Task: estimate the DFT-PBEsol result for orthorhombic PdNiSi$_{2}$ (Pmc2$_{1}$) (+1% (100) biaxial strain).
Answer: density of states within about 0.2 eV of the Fermi level 0.291 states/eV per atom, energy relative to the unstrained cell 1.531 meV/atom and mean in-plane stress, positive in tension 1.777 GPa

Task: estimate the DFT-PBEsol result for tetragonal CrMoS$_{6}$ (P4/mmm) (under 4 GPa) (remark: doubtful).
Answer: density of states within about 0.2 eV of the Fermi level 0.948 states/eV per atom

Task: estimate the HSEsol result for rhombohedral InB$_{3}$P$_{2}$Sb$_{2}$ (R3m) (remark: doubtful: the step to a band edge, which was taken from another method's bands, may not hold here).
Answer: calculated smallest direct gap 0.722 eV

Q: What does optB86b-vdW give for a two-dimensional crystal of ZrSe$_{3}$ (+0.8% in-plane biaxial strain)?
A: The energy relative to the unstrained cell is 1.080 meV/atom and the mean in-plane stress, positive in tension is 0.896 N/m.

Task: estimate the MACE-MPA-0 (machine-learned potential) result for rhombohedral HfNbC$_{2}$ (R-3m).
Answer: energy relative to the P4/mmm order -12.37 meV/atom

Q: What does DFT-PBEsol give for NaTl-type LiGa (in the unit cell of LiAl) (remark: without LO-TO splitting)?
A: The highest zone-center phonon frequency is 334 cm⁻¹.

Task: estimate the HSE06@PBE result for triclinic H$_{2}$ZnSO$_{5}$ (P-1) (-2.4% (100) biaxial strain).
Answer: calculated smallest direct gap 6.760 eV

Q: What does DFT-PBEsol give for rhombohedral ordered In$_{0.4}$Al$_{0.6}$P$_{0.4}$As$_{0.6}$ (R3m)?
A: The formation energy is -0.35 eV per atom.

Task: estimate the r2SCAN+SOC result for rhombohedral La$_{2}$PbHfO$_{6}$ (R-3) (under 3 GPa).
Answer: mean electron effective mass 1.58 electron masses

Q: What does DFT-PBE give for monoclinic ordered MgGe$_{0.5}$Si$_{0.5}$N$_{2}$ (Pc)?
A: The calculated smallest direct gap is 3.531 eV.

Q: What does DFT-r2SCAN give for WMoO6 (P4mm) (+2% biaxial strain in the (001) plane, other dimensions held)?
A: The calculated band gap is 0.43 eV.

Task: estimate the DFT-r2SCAN result for α-quartz-type BeF$_{2}$ (+1.5% (0001) biaxial strain).
Answer: calculated smallest direct gap 9.320 eV

Q: What does DFT-r2SCAN give for monoclinic FeNiB$_{2}$ (P2$_{1}$/m)?
A: The density of states within about 0.2 eV of the Fermi level is 0.322 states/eV per atom.

Task: estimate the DFT-PBEsol result for tetragonal ScLuY$_{2}$O$_{6}$ (I-42m).
Answer: volume 13.8 Å³ per atom

Q: What does SevenNet-0 (machine-learned potential) give for rhombohedral ordered In$_{0.5}$GaAl$_{0.5}$S$_{3}$ (R3)?
A: The elastic constant C44 is 15.17 GPa, the Poisson's ratio (Hill average) is 0.382, the longitudinal speed of sound in a polycrystal is 4.936 km/s, the transverse speed of sound in a polycrystal is 2.157 km/s and the elastic Debye temperature is 270.0 K.

Task: estimate the DFT-PBE result for TiPdAl2 (Fm-3m) (at 4.5 GPa).
Answer: density of states within about 0.2 eV of the Fermi level 0.969 states/eV per atom, mean Fermi velocity 2.433 10⁵ m/s and spin polarisation near the Fermi level 24.10 %

Task: estimate the DFT-r2SCAN result for trigonal Mg$_{2}$ZnO$_{3}$ (P-3m1) (+1.2% (0001) biaxial strain).
Answer: energy relative to the unstrained cell 3.317 meV/atom and mean in-plane stress, positive in tension 4.563 GPa

Task: estimate the DFT-PBE result for orthorhombic CoNiAl$_{2}$ (Pmn2$_{1}$) (remark: doubtful: it includes the strain energy of another functional's geometry).
Answer: formation energy -0.45 eV per atom

Task: estimate the PBE+D2 result for a two-dimensional crystal of GeSb$_{2}$S$_{4}$ (remark: doubtful).
Answer: ionization potential 6.01 eV

Q: What does LAK give for trigonal Al$_{3}$PAsSb (P3m1)?
A: The mean electron effective mass is 0.37 electron masses.

Task: estimate the DFT-r2SCAN result for a two-dimensional crystal of ZrPI (+2% in-plane biaxial strain).
Answer: lowest optical phonon at the zone centre (negative if imaginary) 80.43 cm⁻¹

Q: What does DFT (LDA) give for hexagonal MoVP$_{2}$F$_{2}$ (P-6m2) (remark: doubtful)?
A: The formation energy is -0.78 eV per atom.

Task: estimate the DFT-r2SCAN result for hexagonal Be$_{5}$Hf (P6/mmm) (remark: doubtful: it includes the strain energy of another functional's geometry).
Answer: formation energy -0.25 eV per atom

Q: What does DFT-PBEsol give for β-Sn$_{3}$N$_{4}$ (uniaxial strain ∥ [0001]: -2%)?
A: The mean transverse strain is 0.551 %.